Calculated properties

Crystal & Space group & Method & Result \\
\hline
K2Ba2GaGe2 & Pmmn, #59 & r2SCAN & volume 40.6 Å³/atom \\
BaWCu2 & P-3m1, #164 & r2SCAN & enthalpy of formation 0.05 eV/atom \\
Na2LiMnH6 & Fm-3m, #225 & r2SCAN & maximum on-site magnetic moment 1.56 Bohr magnetons; magnetisation μ_0M 0.00 T; energy of the lowest non-ferromagnetic order relative to the ferromagnetic state -3 meV per magnetic atom \\
Y3GeO7 & C2221, #20 & r2SCAN & calculated E_gap 0.41 eV \\